Relaxed structures from a DFT study of these cases:
- N on O's site with added F near the interface of amorphous SiO2 on amorphous InGaZnO4 (model 2)
- N on O's site near the interface of amorphous SiO2 on amorphous InGaZnO4 (model 2)

They can include metastable forms and reference structures, such as a clean host or a free molecule. Learned potentials proposed many of the starting structures, and made any amorphous part.

A periodic cell (Ga20In20NO149Si35Zn20, charge +4, net moment 1 μB), relaxed in r2SCAN:
245
Lattice="11 0 0 0 11 0 0 0 26.7144" pbc="T T T"
In 10.965 9.266 0.043
In 8.341 5.992 0.079
O 1.357 7.138 0.091
Zn 8.993 1.321 0.184
O 7.032 1.644 0.153
Zn 10.691 3.642 0.509
O 7.21 4.15 0.557
O 6.591 7.092 0.685
Zn 5.893 0.32 0.837
O 6.802 9.653 0.822
O 9.705 10.742 1.05
Ga 2.537 10.756 0.997
Zn 2.902 7.927 1.085
O 9.812 7.978 1.27
Zn 2.335 2.765 1.589
O 4.222 0.265 1.666
Zn 0.041 6.512 1.684
O 9.604 2.632 1.847
O 3.908 6.508 1.776
O 1.568 9.309 1.765
O 0.96 4.421 1.901
O 1.609 1.055 2.072
O 9.093 5.545 2.119
In 8.477 9.374 2.207
Zn 10.579 0.877 2.394
In 7.887 3.656 2.551
In 5.732 6.796 2.588
O 3.492 3.542 2.822
In 2.764 5.449 3.151
O 6.676 2.168 3.335
O 1.177 6.947 3.311
Ga 4.539 10.384 3.286
O 7.466 7.785 3.4
O 6.339 10.336 3.545
In 10.971 3.688 3.583
Ga 1.714 8.759 3.595
O 3.617 8.838 3.62
Zn 4.809 2.495 3.692
O 6.753 5.246 3.673
O 8.884 10.841 3.7
Ga 8.576 6.197 3.849
Zn 1.902 0.94 4.15
O 0.141 1.758 4.159
O 3.847 0.761 4.313
Ga 7.34 0.794 4.405
O 9.174 4.252 4.419
O 4.299 6.287 4.606
O 0.94 10.134 4.601
O 1.579 4.646 4.912
Zn 6.852 8.947 4.853
Zn 10.153 0.317 5.121
O 9.637 6.927 5.123
Ga 5.726 5.137 5.304
O 4.628 3.574 5.387
In 0.548 6.489 5.556
Ga 3.833 7.795 5.625
O 1.955 8.046 5.629
O 8.645 1.474 5.787
Ga 2.844 3.63 5.905
O 6.242 0.804 6.006
O 5.042 9.157 5.971
O 2.336 1.87 6.142
In 4.206 0.255 6.324
In 8.964 3.439 6.36
O 6.391 6.601 6.352
O 7.891 9.355 6.383
O 6.916 4.093 6.504
Ga 1.069 9.62 6.495
O -0.001 0.127 6.9
Zn 5.988 2.514 6.992
Zn 7.962 0.331 7.241
O 10.864 3.181 7.242
Ga 0.896 1.659 7.323
O 2.666 10.188 7.29
Zn 6.285 8.402 7.364
O 3.187 4.199 7.628
O 1.103 6.191 7.637
O 3.882 7.25 7.553
O 10.812 8.482 7.597
Ga 7.283 5.679 7.653
Ga 8.971 8.733 7.738
O 9.004 5.003 7.887
O 4.721 1.427 8.071
Ga 2.85 5.884 8.207
Zn 10.95 4.751 8.317
O 7.791 7.456 8.587
O 7.4 1.83 8.688
In 3.643 9.057 8.709
Zn 3.457 2.64 8.832
O 8.448 10.193 8.759
O 1.69 1.849 8.998
O 5.691 9.438 9.037
Ga 0.454 7.516 9.142
O 6.878 4.931 9.347
In 5.969 0.555 9.605
O 10.523 6.021 9.79
O 2.19 8.086 9.82
Ga 8.727 5.406 9.899
O 2.511 5.645 10.033
O 10.007 1.188 10.077
Ga 8.478 2.176 10.156
Zn 9.592 10.297 10.28
O 4.197 3.54 10.43
O 3.271 10.456 10.364
Ga 0.701 1.694 10.5
Ga 5.507 4.879 10.533
In 6.811 8.182 10.526
O 10.831 8.761 10.505
O 5.075 6.709 10.637
N 4.116 0.452 10.817
O 9.091 3.789 10.819
Ga 2.615 4.195 11.162
Ga 3.319 6.928 11.225
O 8.152 6.581 11.305
O 7.275 1.358 11.442
O 1.15 3.195 11.544
In 1.58 9.539 11.482
O 8.474 9.311 11.575
O 0.982 0.52 11.863
O 4.076 0.611 12.079
O 5.854 9.213 12.129
Zn 10.484 4.224 12.2
O 6.101 4.405 12.242
In 9.889 7.749 12.222
O 2.974 8.246 12.441
O 3.12 5.32 12.571
O 0.034 6.011 12.655
Zn 7.181 2.778 12.826
In 7.306 10.563 12.794
In 7.409 5.818 13.12
O 0.379 8.971 13.249
In 4.235 9.69 13.391
In 1.308 1.619 13.603
O 8.541 4.137 13.682
In 4.531 4.343 13.831
Zn 1.459 6.092 13.808
O 8.632 7.253 13.949
O 10.807 3.069 13.981
O 2.374 10.62 13.991
O 8.665 0.401 14.055
O 5.797 2.593 14.19
O 5.64 6.161 14.257
O 5.716 10.922 14.26
O 2.779 2.954 14.36
Si 1.082 9.749 14.485
Si 9.619 3.725 14.891
O 0.109 0 14.965
Si 5.62 1.27 15.158
O 2.42 6.275 15.349
O 4.168 8.214 15.279
Si 9.487 10.777 15.279
Si 8.367 7.891 15.424
Si 5.49 7.236 15.492
O 6.766 8.225 15.483
O 9.306 9.182 15.452
O 1.526 8.764 15.662
O 8.778 2.776 15.849
O 10.17 4.942 15.837
O 4.175 1.357 15.895
Si 3.281 2.693 15.903
Si 2.7 7.703 16.01
O 4.27 4.021 16.114
O 6.701 1.244 16.327
O 8.649 6.873 16.615
O 9.138 0.395 16.719
Si 8.16 1.664 16.839
O 5.335 6.337 16.814
O 2.088 2.566 16.932
Si 9.625 5.713 17.196
Si 4.966 4.864 17.38
O 2.951 7.775 17.577
O 6.28 4.093 17.858
O 8.784 4.739 18.142
O 10.739 6.406 18.126
O 0.408 1.083 18.233
O 8.055 2.233 18.328
Si 1.677 2.086 18.431
O 3.865 4.943 18.531
Si 7.644 3.752 18.694
O 2.889 1.297 19.185
O 1.248 3.413 19.222
Si 2.792 8.135 19.152
O 9.87 9.984 19.274
O 3.223 9.661 19.432
Si 10.804 0.296 19.521
O 1.284 7.835 19.62
Si 0.034 6.822 19.688
O 3.749 7.15 19.983
Si 3.933 5.558 20.051
Si 2.697 -0.001 20.176
O 7.488 3.872 20.278
O 9.939 1.356 20.399
O 9.861 7.652 20.444
O 1.107 10.862 20.398
O 0.307 5.464 20.539
Si 1.318 4.202 20.632
O 5.388 5.338 20.636
Si 9.384 9.185 20.635
O 2.804 4.789 20.897
O 7.796 9.192 20.994
Si 6.531 4.529 21.402
O 3.4 0.222 21.611
Si 9.427 0.783 21.827
O 1.019 3.117 21.797
O 9.938 10.192 21.848
O 7.809 0.693 21.922
O 5.825 3.346 22.247
O 5.659 10.062 22.172
Si 7.255 10.17 22.192
O 7.327 5.581 22.297
Si 4.409 10.847 22.811
O 10.041 1.751 22.966
Si 0.471 2.489 23.164
O 9.618 5.119 23.432
O 8.836 7.529 23.373
O 4.98 1.175 23.548
Si 8.255 6.013 23.529
Si 5.331 2.743 23.632
O 7.81 9.856 23.699
O 1.378 1.398 23.99
O 3.719 9.919 23.96
O 3.946 3.451 24.173
O 0.5 3.663 24.283
O 0.921 6.202 24.386
Si 8.848 8.804 24.362
Si 10.77 5.071 24.525
O 6.484 3.037 24.754
O 10.271 9.348 24.847
O 7.534 5.783 24.932
O 3.19 7.463 24.899
Si 3.963 8.871 25.156
O 5.558 8.596 25.332
Si 2.07 6.457 25.486
Si 1.15 1.422 25.594
Si 3.472 3.611 25.695
O 8.136 8.299 25.777
O 2.78 5.044 25.951
O 10.212 5.12 26.088
O 10.729 1.974 26.167
O 2.353 2.471 26.239
O 1.418 10.955 26.225
Si 6.378 3.091 26.363
Si 6.679 8.429 26.46
O 3.511 9.384 26.634
O 4.758 3.265 26.669

A periodic cell (Ga20In20NO149Si35Zn20, charge +2, net moment 1 μB), relaxed in r2SCAN:
245
Lattice="11 0 0 0 11 0 0 0 26.7144" pbc="T T T"
O 7.003 1.611 0.13
In 8.338 5.987 0.123
O 1.339 7.103 0.093
In 10.933 9.225 0.054
Zn 8.975 1.285 0.209
Zn 10.645 3.597 0.552
O 7.197 4.124 0.552
O 6.58 7.085 0.707
O 6.767 9.646 0.83
Zn 5.875 0.328 0.899
Ga 2.493 10.733 1.022
O 9.679 10.685 1.034
Zn 2.87 7.903 1.099
O 9.757 7.918 1.246
Zn 2.259 2.729 1.623
O 4.19 0.2 1.683
Zn 10.998 6.465 1.718
O 9.531 2.557 1.811
O 3.897 6.5 1.771
O 1.526 9.274 1.762
O 0.911 4.356 1.934
O 1.549 1.017 2.092
O 9.076 5.51 2.126
In 8.431 9.348 2.229
Zn 10.472 0.833 2.467
In 7.861 3.607 2.561
In 5.71 6.792 2.629
O 3.522 3.538 2.717
In 2.773 5.414 3.156
O 6.626 2.119 3.321
O 1.153 6.908 3.299
Ga 4.533 10.347 3.321
O 7.46 7.764 3.443
Ga 1.646 8.726 3.597
O 3.557 8.821 3.638
O 6.335 10.296 3.566
O 8.864 10.902 3.625
Zn 4.754 2.464 3.685
In 10.997 3.654 3.687
O 6.734 5.203 3.665
Ga 8.547 6.153 3.864
Zn 1.842 0.892 4.177
O 0.072 1.706 4.211
O 3.806 0.728 4.306
Ga 7.299 0.779 4.439
O 9.128 4.196 4.388
O 4.304 6.288 4.574
O 0.853 10.091 4.593
O 1.608 4.631 4.92
Zn 6.872 8.925 4.958
Zn 10.028 0.209 5.185
O 9.61 6.851 5.158
O 4.568 3.575 5.329
Ga 5.699 5.066 5.292
Ga 3.795 7.833 5.525
In 0.537 6.448 5.579
O 1.921 8.024 5.612
O 8.583 1.425 5.849
O 5.077 9.116 5.916
O 6.199 0.789 6.032
Ga 2.842 3.615 5.981
O 2.316 1.851 6.103
O 8.189 9.532 6.192
In 4.183 0.277 6.336
In 8.936 3.394 6.332
O 6.408 6.507 6.303
O 6.875 4.01 6.542
Ga 1.011 9.589 6.489
O 10.964 0.104 6.921
O 10.901 3.239 7.053
Ga 0.844 1.666 7.239
Zn 6.033 2.438 7.203
O 2.625 10.181 7.224
Zn 7.82 0.241 7.327
Zn 5.93 8.094 7.431
Ga 7.309 5.607 7.634
O 1.158 6.191 7.645
O 3.915 7.31 7.551
O 10.782 8.442 7.574
Ga 8.916 8.679 7.625
O 3.218 4.173 7.694
O 9.023 4.941 7.883
O 4.648 1.391 8.095
Ga 2.918 5.894 8.198
Zn 10.983 4.726 8.261
O 7.718 7.417 8.439
O 7.268 1.693 8.808
In 3.548 9.203 8.765
O 8.318 9.977 8.846
O 1.559 1.966 8.912
O 5.598 9.455 8.885
Zn 3.421 2.534 9.019
Ga 0.453 7.506 9.122
O 6.931 4.923 9.365
O 10.566 5.982 9.757
O 2.144 8.167 9.824
In 5.741 0.521 9.855
O 9.938 1.201 9.901
Ga 8.771 5.403 9.912
O 2.594 5.774 10.04
Ga 8.427 2.196 10.174
Zn 9.59 10.31 10.234
In 6.958 8.4 10.333
Ga 0.618 1.727 10.418
O 4.264 3.694 10.428
O 10.776 8.741 10.478
O 3.191 10.614 10.462
Ga 5.567 5.01 10.556
N 3.723 1.004 10.692
O 5.194 6.857 10.693
O 9.142 3.791 10.823
Ga 2.669 4.3 11.139
Ga 3.414 7.042 11.246
O 8.21 6.652 11.268
In 1.501 9.594 11.43
O 1.228 3.221 11.493
O 5.883 9.957 11.535
O 7.405 1.518 11.605
O 8.507 9.335 11.651
O 0.756 0.543 11.793
O 3.666 1.193 12.066
Zn 10.533 4.233 12.202
In 9.928 7.783 12.246
O 6.152 4.515 12.27
O 3.119 8.459 12.362
O 3.157 5.44 12.563
O 0.065 6.032 12.663
In 7.434 10.71 12.78
Zn 7.263 2.928 12.895
In 4.198 10.22 12.853
In 7.477 5.904 13.113
In 1.596 1.75 13.298
O 0.454 8.999 13.252
O 8.614 4.212 13.746
In 4.574 4.456 13.838
Zn 1.481 6.105 13.827
O 10.89 3.067 13.918
O 2.37 10.764 13.906
O 8.683 7.324 13.979
O 5.711 0.014 14.105
O 8.727 0.206 14.219
O 5.84 2.689 14.208
O 5.736 6.212 14.322
O 2.841 3.108 14.364
Si 1.163 9.817 14.478
Si 9.724 3.68 14.882
Si 5.645 1.316 15.087
O 0.162 10.922 15.125
O 2.473 6.287 15.341
O 4.26 8.204 15.416
Si 9.584 10.644 15.437
Si 8.437 7.843 15.505
Si 5.568 7.27 15.576
O 6.859 8.245 15.59
O 1.683 8.817 15.609
O 9.45 9.052 15.709
O 4.199 1.4 15.827
O 8.878 2.691 15.815
Si 3.328 2.753 15.888
O 10.293 4.838 15.901
Si 2.789 7.715 16.005
O 6.739 1.212 16.244
O 4.331 4.052 16.151
O 8.647 6.691 16.595
O 9.144 0.327 16.829
Si 8.191 1.614 16.804
O 2.155 2.587 16.94
O 5.44 6.34 16.892
Si 9.681 5.614 17.22
Si 5.024 4.874 17.414
O 2.895 7.713 17.605
O 6.322 4.084 17.905
O 0.452 1.079 18.223
O 8.87 4.642 18.2
O 10.751 6.384 18.151
O 8.034 2.183 18.296
Si 1.725 2.08 18.417
O 3.904 4.934 18.554
Si 7.677 3.696 18.714
O 2.923 1.277 19.183
O 1.287 3.396 19.229
Si 2.791 8.102 19.162
O 9.917 9.954 19.268
O 3.22 9.635 19.432
Si 10.828 0.287 19.497
Si 0.044 6.792 19.71
O 1.296 7.803 19.683
O 3.771 7.142 20.004
Si 3.958 5.549 20.066
Si 2.712 10.982 20.171
O 7.501 3.807 20.302
O 9.941 1.337 20.366
O 1.122 10.869 20.398
O 9.867 7.629 20.457
Si 1.344 4.178 20.64
O 0.314 5.428 20.558
Si 9.406 9.17 20.626
O 5.413 5.319 20.655
O 2.821 4.784 20.911
O 7.814 9.186 20.971
Si 6.534 4.474 21.415
O 3.415 0.197 21.608
Si 9.435 0.773 21.8
O 1.052 3.081 21.796
O 9.951 10.185 21.836
O 7.817 0.681 21.895
O 5.793 3.296 22.239
O 5.671 10.043 22.159
Si 7.268 10.157 22.174
O 7.321 5.51 22.333
Si 4.416 10.812 22.813
O 10.044 1.747 22.934
Si 0.481 2.464 23.162
O 9.613 5.099 23.45
O 8.79 7.504 23.368
O 4.982 1.136 23.559
Si 5.312 2.711 23.64
Si 8.244 5.98 23.558
O 7.826 9.851 23.677
O 3.718 9.873 23.943
O 1.364 1.363 23.993
O 3.921 3.406 24.174
O 0.504 3.642 24.27
O 0.907 6.171 24.393
Si 8.829 8.777 24.363
Si 10.762 5.036 24.547
O 6.473 3.027 24.743
O 10.268 9.281 24.838
O 3.172 7.429 24.888
O 7.538 5.768 24.967
Si 3.937 8.839 25.163
O 5.531 8.567 25.343
Si 2.055 6.428 25.496
Si 1.126 1.394 25.602
Si 3.452 3.573 25.703
O 8.098 8.307 25.769
O 2.769 5.013 25.944
O 10.702 1.954 26.143
O 10.2 5.073 26.1
O 2.331 2.438 26.238
O 1.393 10.93 26.231
Si 6.369 3.068 26.36
Si 6.652 8.418 26.478
O 3.462 9.356 26.624
O 4.749 3.23 26.654

A periodic cell (Ga20In20NO149Si35Zn20, charge +3), relaxed in r2SCAN:
245
Lattice="11 0 0 0 11 0 0 0 26.7144" pbc="T T T"
In 10.955 9.238 0.046
O 7.04 1.674 0.117
In 8.38 6.062 0.139
O 1.378 7.131 0.131
Zn 8.995 1.315 0.19
Zn 10.684 3.624 0.532
O 7.22 4.179 0.565
Zn 5.86 0.362 0.749
O 6.581 7.122 0.699
O 6.755 9.685 0.796
Ga 2.507 10.735 0.992
O 9.678 10.708 1.032
Zn 2.947 7.929 1.165
O 9.734 7.905 1.2
O 4.201 0.343 1.598
Zn 2.334 2.718 1.589
O 3.912 6.4 1.73
Zn 0.047 6.51 1.69
O 1.471 9.309 1.729
O 9.586 2.593 1.839
O 0.962 4.372 1.918
O 1.581 1.024 2.07
O 9.121 5.514 2.15
In 8.428 9.362 2.187
Zn 10.551 0.833 2.409
In 7.888 3.639 2.553
In 5.697 6.782 2.599
O 3.497 3.488 2.815
In 2.762 5.394 3.136
O 3.641 8.817 3.246
Ga 4.562 10.389 3.182
O 6.686 2.149 3.349
O 1.19 6.926 3.29
O 7.462 7.759 3.385
O 6.359 10.325 3.497
In 10.975 3.659 3.611
Ga 1.76 8.734 3.563
Zn 4.811 2.45 3.695
O 6.76 5.228 3.672
O 8.908 10.815 3.684
Ga 8.577 6.174 3.861
Zn 1.904 0.917 4.146
O 0.13 1.722 4.161
O 3.856 0.695 4.286
Ga 7.355 0.764 4.405
O 9.169 4.215 4.431
O 4.309 6.253 4.584
O 0.989 10.093 4.589
Zn 6.799 8.922 4.817
O 1.593 4.621 4.912
Zn 10.157 0.277 5.133
O 9.655 6.903 5.122
Ga 5.733 5.074 5.294
O 4.615 3.544 5.37
In 0.575 6.479 5.549
O 2.034 8.01 5.564
O 8.648 1.419 5.798
Ga 3.867 7.631 5.765
Ga 2.846 3.585 5.924
O 5.011 9.074 5.873
O 6.254 0.742 6
O 2.33 1.822 6.103
In 4.221 0.195 6.301
O 7.877 9.275 6.337
In 8.962 3.384 6.369
O 6.349 6.545 6.367
O 6.91 4.044 6.5
Ga 1.112 9.587 6.474
O 0.034 0.085 6.882
Zn 6.018 2.457 7.042
O 10.892 3.163 7.198
Zn 7.938 0.293 7.271
Ga 0.903 1.633 7.308
Zn 6.306 8.362 7.329
O 2.699 10.125 7.292
O 10.86 8.428 7.529
Ga 7.285 5.634 7.65
O 1.122 6.148 7.618
O 3.871 7.17 7.615
O 3.183 4.119 7.657
Ga 9.003 8.657 7.662
O 9.004 4.946 7.868
O 4.701 1.393 8.023
Ga 2.837 5.794 8.246
Zn 10.939 4.726 8.298
O 7.873 7.377 8.564
O 7.401 1.818 8.696
O 8.518 10.114 8.683
In 3.655 9.031 8.758
Zn 3.47 2.546 8.906
O 1.673 1.819 8.987
O 5.702 9.307 8.964
Ga 0.466 7.506 9.125
O 6.888 4.923 9.36
In 5.898 0.56 9.675
O 10.531 6.021 9.756
O 2.189 8.046 9.83
Ga 8.731 5.447 9.887
O 9.991 1.21 10.005
O 2.487 5.609 10.062
Ga 8.465 2.211 10.174
Zn 9.594 10.316 10.227
O 4.225 3.548 10.442
O 3.3 10.37 10.446
Ga 0.676 1.685 10.485
In 6.818 8.213 10.496
O 10.828 8.761 10.471
Ga 5.523 4.893 10.553
O 5.063 6.712 10.648
N 3.896 0.633 10.788
O 9.132 3.831 10.799
Ga 2.643 4.166 11.19
Ga 3.307 6.92 11.236
O 8.155 6.618 11.303
O 8.477 9.347 11.535
In 1.557 9.533 11.472
O 7.412 1.483 11.586
O 1.175 3.162 11.567
O 0.906 0.502 11.851
O 3.916 0.734 12.074
O 5.872 9.219 12.135
Zn 10.498 4.256 12.192
In 9.88 7.79 12.209
O 6.114 4.462 12.274
O 2.948 8.233 12.462
O 3.12 5.324 12.583
O 0.037 6.05 12.647
In 7.317 10.623 12.748
Zn 7.238 2.866 12.905
In 7.408 5.892 13.13
O 0.369 8.988 13.257
In 4.213 9.785 13.269
In 1.345 1.652 13.54
O 8.568 4.23 13.718
Zn 1.48 6.161 13.784
In 4.544 4.397 13.854
O 10.806 3.078 13.969
O 8.627 7.34 13.951
O 2.361 10.655 13.979
O 8.649 0.301 14.12
O 5.686 0.001 14.187
O 5.815 2.67 14.236
O 5.652 6.214 14.286
O 2.781 2.991 14.368
Si 1.08 9.777 14.486
Si 9.641 3.744 14.898
O 0.109 0.002 15.002
Si 5.619 1.308 15.141
O 2.434 6.314 15.338
O 4.179 8.264 15.305
Si 9.503 10.744 15.342
Si 5.495 7.294 15.515
Si 8.376 7.907 15.458
O 6.783 8.268 15.536
O 9.362 9.152 15.601
O 1.541 8.795 15.66
O 8.767 2.788 15.831
O 4.183 1.396 15.901
Si 3.284 2.728 15.905
O 10.22 4.92 15.881
Si 2.717 7.741 16.004
O 4.262 4.063 16.131
O 6.708 1.226 16.305
O 8.62 6.808 16.591
O 9.152 0.421 16.758
Si 8.155 1.675 16.826
O 5.329 6.383 16.835
O 2.103 2.597 16.95
Si 9.633 5.704 17.208
Si 4.966 4.906 17.388
O 2.935 7.796 17.584
O 6.286 4.14 17.862
O 10.722 6.444 18.135
O 0.423 1.11 18.244
O 8.811 4.733 18.176
O 8.024 2.249 18.315
Si 1.69 2.116 18.442
O 3.875 4.97 18.552
Si 7.638 3.769 18.698
O 2.895 1.327 19.209
O 1.254 3.442 19.233
Si 2.786 8.16 19.153
O 9.881 10.008 19.278
O 3.213 9.687 19.441
Si 10.808 0.325 19.525
O 1.281 7.859 19.634
Si 0.026 6.85 19.694
O 3.748 7.183 19.991
Si 3.934 5.591 20.066
Si 2.696 0.025 20.192
O 7.47 3.886 20.284
O 9.932 1.384 20.395
O 1.105 10.897 20.417
O 0.299 5.49 20.543
O 9.856 7.681 20.456
Si 1.316 4.233 20.64
Si 9.383 9.216 20.637
O 5.384 5.373 20.67
O 2.798 4.827 20.91
O 7.792 9.226 20.987
Si 6.515 4.529 21.418
O 3.402 0.239 21.628
Si 9.419 0.815 21.824
O 1.015 3.146 21.803
O 9.932 10.225 21.849
O 7.8 0.724 21.914
O 5.792 3.331 22.229
O 5.656 10.078 22.186
Si 7.253 10.199 22.192
O 7.308 5.545 22.355
Si 4.405 10.858 22.833
O 10.032 1.784 22.962
Si 0.467 2.513 23.169
O 8.787 7.543 23.367
O 9.617 5.142 23.46
O 4.985 1.179 23.578
Si 5.323 2.754 23.636
Si 8.245 6.018 23.568
O 7.824 9.894 23.691
O 1.372 1.412 23.979
O 3.705 9.93 23.975
O 3.934 3.455 24.171
O 0.5 3.679 24.291
O 0.907 6.219 24.42
Si 8.833 8.816 24.36
Si 10.765 5.08 24.557
O 6.484 3.086 24.737
O 10.273 9.317 24.842
O 3.169 7.467 24.894
O 7.561 5.809 24.99
Si 3.94 8.869 25.167
O 5.535 8.587 25.314
Si 2.066 6.462 25.515
Si 1.153 1.42 25.587
Si 3.472 3.614 25.698
O 8.104 8.343 25.767
O 2.774 5.042 25.949
O 10.216 5.113 26.118
O 10.732 1.969 26.161
O 2.359 2.466 26.233
O 1.423 10.949 26.197
Si 6.394 3.134 26.353
Si 6.649 8.443 26.454
O 4.77 3.283 26.657
O 3.506 9.366 26.654

A periodic cell (Ga20In20NO149Si35Zn20, charge +4, net moment 1 μB), relaxed in r2SCAN:
245
Lattice="11 0 0 0 11 0 0 0 26.7144" pbc="T T T"
O 1.416 7.171 0.03
Zn 8.986 1.258 0.089
O 7.074 1.665 0.098
In 8.361 6.061 0.107
Zn 10.659 3.643 0.444
O 7.184 4.189 0.53
O 6.621 7.212 0.714
O 6.857 9.783 0.91
Ga 2.622 10.743 0.993
O 9.789 10.713 1.021
Zn 2.911 7.916 1.116
O 9.883 7.865 1.126
Zn 6.093 0.562 1.33
Zn 2.433 2.829 1.549
Zn 0.131 6.425 1.614
O 4.3 0.083 1.744
O 9.577 2.618 1.774
O 0.964 4.407 1.846
O 3.931 6.532 1.82
O 1.585 9.323 1.797
O 1.7 1.104 1.992
Zn 10.745 0.967 2.129
O 9.112 5.454 2.096
In 8.6 9.277 2.052
In 7.811 3.57 2.483
In 5.763 6.832 2.618
O 3.587 3.549 2.803
O 6.607 1.895 3.033
In 2.833 5.433 3.222
O 1.173 6.91 3.301
O 7.597 7.71 3.297
Ga 4.466 10.298 3.419
In 10.918 3.696 3.497
Ga 1.596 8.742 3.63
O 6.727 5.204 3.677
Ga 8.574 6.079 3.804
O 3.478 8.812 3.808
O 8.686 10.508 3.818
Zn 4.782 2.415 3.886
O 6.199 10.123 3.866
O 0.049 1.725 4.006
Zn 1.785 0.909 4.088
O 3.648 0.71 4.287
O 9.113 4.159 4.38
Ga 7.144 0.69 4.452
O 4.334 6.406 4.603
O 0.763 10.121 4.62
Zn 7.64 8.938 4.751
Zn 10.056 0.321 4.937
O 1.495 4.622 4.896
O 9.583 6.897 5.07
O 4.462 3.749 5.335
Ga 5.668 5.194 5.333
O 5.816 1.249 5.645
In 0.479 6.45 5.57
Ga 3.701 7.874 5.616
O 8.485 1.395 5.746
O 1.792 8.066 5.681
Ga 2.741 3.647 5.956
O 2.221 1.878 6.139
In 8.884 3.406 6.332
In 3.974 0.397 6.355
O 6.387 6.645 6.402
O 4.624 9.326 6.38
O 6.831 4.102 6.507
O 7.874 9.33 6.543
Ga 0.87 9.617 6.531
O 10.721 0.177 6.894
Zn 6.109 2.442 7.124
Zn 6.193 8.48 7.186
O 10.749 3.083 7.282
Ga 0.84 1.594 7.372
O 2.334 10.36 7.392
Zn 8.679 0.411 7.458
O 3.774 7.16 7.495
O 1.029 6.134 7.63
O 3.076 4.111 7.702
Ga 7.245 5.655 7.672
O 10.714 8.484 7.666
O 8.976 4.991 7.8
Ga 8.879 8.648 7.935
O 4.78 1.349 8.126
Ga 2.78 5.829 8.215
Zn 10.875 4.697 8.318
In 3.603 9.081 8.505
O 7.528 1.782 8.601
O 7.887 7.3 8.768
Zn 3.495 2.555 8.896
O 8.394 10.166 8.929
O 1.681 1.829 9.008
O 5.701 9.273 9.02
Ga 0.452 7.494 9.161
O 6.87 4.857 9.354
In 6.143 0.345 9.504
O 2.208 8.094 9.748
O 10.506 6.001 9.784
Ga 8.694 5.487 9.892
O 10.007 1.174 10.043
O 2.457 5.646 10.052
Ga 8.487 2.208 10.156
O 3.347 10.418 10.28
Zn 9.617 10.297 10.431
Ga 0.695 1.69 10.509
O 4.161 3.528 10.464
O 10.845 8.738 10.532
Ga 5.506 4.825 10.556
O 5.073 6.646 10.649
In 6.766 8.112 10.573
N 4.246 0.349 10.754
O 9.108 3.819 10.773
Ga 2.586 4.204 11.186
Ga 3.318 6.942 11.17
O 7.313 1.341 11.406
O 8.141 6.564 11.371
In 1.629 9.538 11.427
O 1.134 3.178 11.57
O 8.501 9.286 11.665
O 0.987 0.499 11.851
O 4.164 0.524 12.015
Zn 10.456 4.233 12.199
O 5.887 9.15 12.189
O 6.117 4.363 12.259
In 9.909 7.735 12.274
O 2.993 8.245 12.401
O 3.12 5.311 12.588
O 0.06 5.999 12.651
Zn 7.2 2.733 12.834
In 7.305 10.555 12.818
In 7.415 5.786 13.162
O 0.423 8.966 13.233
In 4.245 9.677 13.391
In 1.317 1.622 13.595
O 8.585 4.113 13.654
In 4.541 4.315 13.82
Zn 1.492 6.079 13.8
O 8.663 0.482 14.034
O 10.838 3.069 14.021
O 8.669 7.195 13.998
O 2.399 10.636 13.981
O 5.822 2.571 14.204
O 5.639 6.138 14.264
O 5.726 10.906 14.283
O 2.807 2.933 14.358
Si 1.104 9.76 14.465
O 0.117 0.013 14.922
Si 9.637 3.734 14.9
Si 5.639 1.256 15.18
Si 9.492 10.824 15.242
O 4.172 8.206 15.27
O 2.406 6.286 15.368
Si 8.376 7.906 15.43
O 9.266 9.233 15.378
Si 5.491 7.225 15.488
O 6.77 8.208 15.476
O 1.542 8.794 15.661
O 10.162 4.977 15.831
O 4.194 1.353 15.919
Si 3.301 2.689 15.908
O 8.759 2.819 15.861
Si 2.7 7.716 16.012
O 4.287 4.018 16.115
O 6.722 1.232 16.35
O 9.177 0.434 16.694
O 8.701 6.953 16.664
Si 8.177 1.684 16.847
O 5.344 6.338 16.819
O 2.103 2.585 16.933
Si 9.645 5.748 17.2
Si 4.977 4.864 17.382
O 2.962 7.797 17.577
O 6.289 4.095 17.87
O 8.788 4.773 18.13
O 10.778 6.403 18.137
O 0.429 1.099 18.225
O 8.08 2.256 18.337
Si 1.693 2.106 18.432
O 3.877 4.949 18.534
Si 7.664 3.777 18.696
O 2.905 1.316 19.184
O 1.262 3.43 19.229
Si 2.807 8.155 19.151
O 9.881 10.004 19.263
O 3.248 9.678 19.43
Si 10.823 0.311 19.51
O 1.297 7.868 19.624
Si 0.057 6.842 19.693
Si 3.953 5.572 20.049
O 3.755 7.163 19.982
Si 2.714 0.016 20.17
O 7.529 3.924 20.281
O 9.968 1.381 20.385
O 9.875 7.671 20.44
O 1.124 10.87 20.387
Si 1.341 4.221 20.637
O 5.416 5.374 20.627
O 0.34 5.492 20.554
Si 9.395 9.204 20.625
O 2.833 4.795 20.903
O 7.807 9.209 20.985
Si 6.555 4.564 21.399
O 3.41 0.242 21.607
Si 9.434 0.808 21.804
O 1.029 3.144 21.806
O 9.947 10.219 21.834
O 7.814 0.724 21.869
O 5.841 3.361 22.207
O 5.668 10.076 22.159
Si 7.263 10.204 22.168
O 7.324 5.604 22.334
Si 4.424 10.867 22.802
O 10.037 1.77 22.956
Si 0.467 2.506 23.161
O 9.637 5.197 23.432
O 8.809 7.594 23.393
O 5.006 1.196 23.524
Si 8.261 6.069 23.55
Si 5.353 2.764 23.596
O 7.83 9.938 23.68
O 1.381 1.411 23.974
O 3.726 9.948 23.954
O 3.964 3.471 24.131
O 0.471 3.671 24.29
O 0.981 6.204 24.351
Si 8.843 8.88 24.366
Si 10.794 5.11 24.515
O 6.51 3.08 24.709
O 3.272 7.462 24.844
O 10.29 9.397 24.822
O 7.563 5.849 24.966
Si 3.981 8.899 25.148
Si 2.143 6.47 25.436
O 5.577 8.718 25.38
Si 1.184 1.419 25.58
Si 3.5 3.616 25.655
O 8.134 8.447 25.803
O 2.831 5.06 25.929
O 10.246 5.173 26.081
O 10.752 1.939 26.167
O 2.366 2.495 26.202
O 1.473 10.961 26.22
Si 6.402 3.101 26.317
Si 6.689 8.579 26.517
O 4.777 3.241 26.625
O 3.445 9.345 26.614
In 0.087 9.216 26.681
